Calculated properties

With r2SCAN, we obtain for Cd4SeS3 in Pmn21 a Frohlich mass (hole) of 0.95 m_e and an electron effective mass in the Fröhlich model of 0.14 m_e. Calculations on Mg₃Nb₂O₈ in C2/m with r2SCAN yield a Frohlich mass (hole) of 3.9 m_e and an electron effective mass in the Fröhlich model of 3.4 m_e. With r2SCAN, we obtain for BaGe7P12 in R-3 a Frohlich mass (hole) of 0.50 m_e and an electron effective mass in the Fröhlich model of 0.69 m_e. With r2SCAN, we obtain for KMgBr₂Cl in P2₁/m a Frohlich mass (hole) of 4.2 m_e and an electron effective mass in the Fröhlich model of 0.36 m_e. Calculations on zinc-blende beryllium selenide in F4̄3m with r2SCAN yield a Frohlich mass (hole) of 0.64 m_e and an electron effective mass in the Fröhlich model of 0.37 m_e. Calculations on Hg₃BeS₄ in I4̄2m with r2SCAN yield a Frohlich mass (hole) of 0.51 m_e and an electron effective mass in the Fröhlich model of 0.11 m_e. With r2SCAN, we obtain for GaAl3N4 in Cm a Frohlich mass (hole) of 1.9 m_e and an electron effective mass in the Fröhlich model of 0.29 m_e. With r2SCAN, we obtain for calcium scandate (CaSc₂O₄) in Pnma a Frohlich mass (hole) of 2.5 m_e and an electron effective mass in the Fröhlich model of 1.1 m_e. With r2SCAN, we obtain for calcium nitride fluoride (Ca₂NF) in Fd3̄m a Frohlich mass (hole) of 6.8 m_e and an electron effective mass in the Fröhlich model of 0.49 m_e. With r2SCAN, we obtain for zinc-blende cadmium telluride in F4̄3m a Frohlich mass (hole) of 0.54 m_e and an electron effective mass in the Fröhlich model of 0.093 m_e. With r2SCAN, we obtain for Ca2HfO4 in Pbam a Frohlich mass (hole) of 3.2 m_e and an electron effective mass in the Fröhlich model of 0.75 m_e. Calculations on Ca2ZnN2 in I4/mmm with r2SCAN yield a Frohlich mass (hole) of 1.1 m_e and an electron effective mass in the Fröhlich model of 1.8 m_e. With r2SCAN, we obtain for stannite Cu2ZnGeS4 in I-42m a Frohlich mass (hole) of 0.68 m_e and an electron effective mass in the Fröhlich model of 0.18 m_e. With r2SCAN, we obtain for SrZn2O3 in Immm a Frohlich mass (hole) of 1.7 m_e and an electron effective mass in the Fröhlich model of 0.30 m_e. Calculations on chalcopyrite silver indium selenide in I4̄2d with r2SCAN yield a Frohlich mass (hole) of 0.33 m_e and an electron effective mass in the Fröhlich model of 0.063 m_e. With r2SCAN, we obtain for CuPt-ordered In2AsP in R3m a Frohlich mass (hole) of 0.35 m_e and an electron effective mass in the Fröhlich model of 0.043 m_e. With r2SCAN, we obtain for InGaAs2 in I-42d a Frohlich mass (hole) of 0.38 m_e and an electron effective mass in the Fröhlich model of 0.033 m_e. Calculations on double perovskite strontium yttrium niobate with r2SCAN yield a Frohlich mass (hole) of 9.1 m_e and an electron effective mass in the Fröhlich model of 0.95 m_e. Calculations on Mg3N2 in Ia-3 with r2SCAN yield a Frohlich mass (hole) of 11 m_e and an electron effective mass in the Fröhlich model of 0.22 m_e. With r2SCAN, we obtain for GeSiO4 in I-4 a Frohlich mass (hole) of 9.2 m_e and an electron effective mass in the Fröhlich model of 0.54 m_e. With r2SCAN, we obtain for In₂TeSe₄ in I4/m a Frohlich mass (hole) of 3.0 m_e and an electron effective mass in the Fröhlich model of 0.23 m_e. With r2SCAN, we obtain for 3R-molybdenum diselenide in R3m a Frohlich mass (hole) of 0.92 m_e and an electron effective mass in the Fröhlich model of 0.64 m_e. Calculations on SiS2-type beryllium bromide with r2SCAN yield a Frohlich mass (hole) of 3.6 m_e and an electron effective mass in the Fröhlich model of 0.55 m_e. Calculations on Li2TaNbO6 in R3 with r2SCAN yield a Frohlich mass (hole) of 2.4 m_e and an electron effective mass in the Fröhlich model of 2.7 m_e.